Calculated properties

Q: What does DFT-PBEsol give for Al substituting for Ga (4-fold site) in Sr2Ni4Ga3Sn (space group C222) (1 in 9)?
A: The substitution energy is 0.0 eV.

Q: What does DFT-HSE06 give for Cl_Br in KHBr2 (space group I4/mcm) (site fraction 1/16)?
A: The substitution energy is -0.4 eV.

Q: What does optB88-vdW give for In_Sn in SnSb4Se7 (space group P21/m) (site fraction 1/4) (remark: doubtful: it includes the strain energy of another functional's geometry)?
A: The substitution energy is 0.5 eV.

Q: What does HSE06+D3(BJ) give for Zn_Ga (site 2 of 3) in In3Ga3S2Te4 (space group Cm) (site fraction 1/9) (remark: doubtful: it includes the strain energy of another functional's geometry)?
A: The substitution energy is 1.0 eV.